First-principles data

formula; case; method; remark; ¹⁷O quadrupolar coupling constant C_Q [MHz]; EFG asymmetry parameter η
InGaZnO₄ in the amorphous state; "O atom (bonded to 3 In and 1 Zn; 2.94 Å from the defect) at an O vacancy (charge 0; the missing O was bonded to 1 In, 1 Ga and 2 Zn; nearest metals In at 1.7 Å, Ga at 1.7 Å, Zn at 2.4 Å, Zn at 2.8 Å and In at 3.6 Å)"; DFT (r2SCAN); "such values missed their lab check; a learned potential made the glass"; 1.31; 0.89